Calculated properties

crystal, symmetry, case, experimental value, functional, result
Ru2CoNiSi8, R3m, at 8 GPa, -, DFT-PBE, theoretical band-gap energy 0.00 eV
rock-salt NdSe, Fm-3m, -, "ordered moment 1.57 μB (cubic, for Nd, 4.2 K)", DFT-r2SCAN, elastic stiffness coefficient c12 60.12 GPa; elastic stiffness coefficient c44 18.99 GPa; max. atomic spin moment m_s 3.050 Bohr magnetons; ν_VRH 0.361; polycrystalline longitudinal elastic wave velocity v_l 4.495 km/s; polycrystalline shear wave velocity 2.096 km/s